Calculated properties

MnCoGe (Pnma), (001) surface, 7.0 Å film by hybrid DFT (HSE06) => electronic density of states near the Fermi level (within about 0.2 eV) 0.207 states/eV per atom, spin polarization near EF 26.12 %, maximum atom-resolved spin moment 3.977 μ_B
RuPdZnGa (F-43m), (110)-oriented surface, 8.5 Å film by MS0 => electronic density of states near the Fermi level (within about 0.2 eV) 0.515 states/eV per atom
PtCoGe (P3m1), (11-20)-oriented surface, 6.1 Å film by hybrid DFT (HSE06) => electronic density of states near the Fermi level (within about 0.2 eV) 0.350 states/eV per atom, spin polarization near EF -13.26 %, maximum atom-resolved spin moment 2.153 μ_B
Hf2Si, (100) film, about 10 Å thick, with Nb for the outermost Hf by DFT (r2SCAN) => electronic density of states near the Fermi level (within about 0.2 eV) 0.867 states/eV per atom
FeCo2Ni2 (R3m), (11-20)-oriented surface, 6.1 Å film by DFT (LDA) => electronic density of states near the Fermi level (within about 0.2 eV) 1.333 states/eV per atom, spin polarization near EF -76.72 %, maximum atom-resolved spin moment 3.088 μ_B
ScNiGa2 (Cmcm), (001)-oriented surface, 6.4 Å film by vdW-DF2 => electronic density of states near the Fermi level (within about 0.2 eV) 0.890 states/eV per atom
LaPtBN (P4/nmm), (100)-oriented surface, 7.6 Å film by DFT (r2SCAN) => electronic density of states near the Fermi level (within about 0.2 eV) 0.463 states/eV per atom
Ni4Au2Sn7 (C2/m), (001)-oriented surface, 8.2 Å film by DFT-PBEsol => electronic density of states near the Fermi level (within about 0.2 eV) 0.633 states/eV per atom
Ru2BiO6 (P-31m) by DFT (r2SCAN) => electronic density of states near the Fermi level (within about 0.2 eV) 0.814 states/eV per atom
ordered W0.75Mo0.25N (Pmn21), (010)-oriented surface, 11.4 Å film by DFT (r2SCAN) => electronic density of states near the Fermi level (within about 0.2 eV) 0.423 states/eV per atom
orthorhombic PtGe by HSE03 => electronic density of states near the Fermi level (within about 0.2 eV) 0.224 states/eV per atom
L21 YPd2Sn, (110)-oriented surface, 7.1 Å film by r2SCAN+SOC => electronic density of states near the Fermi level (within about 0.2 eV) 0.384 states/eV per atom
Ni2In3 (P-3m1), (11-20)-oriented surface, 4.4 Å film by AM05 (remark: doubtful) => electronic density of states near the Fermi level (within about 0.2 eV) 0.608 states/eV per atom
Nb5WMn4 (P4/mmm), (101)-oriented surface, 9.0 Å film by hybrid DFT (HSE06) => electronic density of states near the Fermi level (within about 0.2 eV) 0.477 states/eV per atom, spin polarization near EF 1.24 %, maximum atom-resolved spin moment 4.224 μ_B
CaZrP (P4/nmm), (100)-oriented surface, 10.3 Å film by MGGAC => electronic density of states near the Fermi level (within about 0.2 eV) 0.532 states/eV per atom
BaCa2Mg, (110) slab, about 12 Å thick (on the ordered crystal's own axes), with Sr for the outermost Ca by DFT-PBEsol => electronic density of states near the Fermi level (within about 0.2 eV) 1.219 states/eV per atom
L10 TaIr, (110)-oriented surface, 4.0 Å film by DFT (LDA) => electronic density of states near the Fermi level (within about 0.2 eV) 1.029 states/eV per atom
TiAl (R-3m), (10-11)-oriented surface, 10.0 Å film by v2-sregTM => electronic density of states near the Fermi level (within about 0.2 eV) 0.945 states/eV per atom
SrRh2Ga2 (I4/mmm), (100)-oriented surface, 4.3 Å film by DFT (r2SCAN) (remark: doubtful) => electronic density of states near the Fermi level (within about 0.2 eV) 0.462 states/eV per atom
HfRuSi (Pnma), (010)-oriented surface, 4.0 Å film by DFT-PBEsol => electronic density of states near the Fermi level (within about 0.2 eV) 0.974 states/eV per atom
YZrSe3 (P21/m) by r2SCAN+SOC => electronic density of states near the Fermi level (within about 0.2 eV) 0.580 states/eV per atom
Sr3Al2Sn2 (Immm), (100)-oriented surface, 6.7 Å film by rev-vdW-DF2 => electronic density of states near the Fermi level (within about 0.2 eV) 0.796 states/eV per atom
Ca2Pd2Cu (Immm), (100)-oriented surface, 6.4 Å film by DFT (r2SCAN) => electronic density of states near the Fermi level (within about 0.2 eV) 0.426 states/eV per atom
Nb2Ir2In (P4/mbm), (100)-oriented surface, 3.8 Å film by BEEF-vdW => electronic density of states near the Fermi level (within about 0.2 eV) 1.015 states/eV per atom